Calculated properties

DFT-PBEsol run on Cd2P2O7 in P-1, neutral P vacancy (site 1 of 2), 44-atom cell finished: calculated energy of the lowest unoccupied state relative to the highest occupied state = 0.901 eV
hybrid DFT (HSE06) run on In3GaAs3Sb in R3m, Fe_Ga center, 1-in-4 replacement finished: calculated energy of the lowest unoccupied state relative to the highest occupied state = 0.153 eV, net μ_spin per cell = 5 Bohr magnetons, highest spin moment of any atom = 3.704 Bohr magnetons